Calculations on diffusion of the pair of substitutional S and a vacancy on Ir sites along the Σ5 (310)[001] symmetric tilt grain boundary in CsCl-type IrAl with RPBE (remark: not checked against measurements) yield a segregation energy from the same defect in bulk IrAl (negative if bound) of -1.11 eV.